Simulation summary

Crystal  Symmetry  Case  Theory  Average electron effective mass [m_0]
CdI2-type hafnium(IV) selenide  -  ε = +4.5% along [1-100], all other strain components zero  r2SCAN+D3(BJ)  0.51
Pb4SbBr5  C2/m  in the unit cell of Ba4SbBr5  r2SCAN  0.50